First-principles data

CaMgSi$_{2}$O$_{6}$ glass, reaction Ca-O + H2O → Ca-OH + H-O of one molecule with one Ca-O bond, at one 2.24 Å bond picked for a low transition state, with the attacked Ca bonded to 5 O, and the leaving O to 1 Si, 1 Mg and 1 Ca at angles of 99° and 107° to the bond, before the molecule comes
functional: r²SCAN+rVV10
remark: a learned potential made the glass
Bader charge on the attacked Ca atom: 1.61 e
QTAIM charge of the leaving O atom: -1.60 e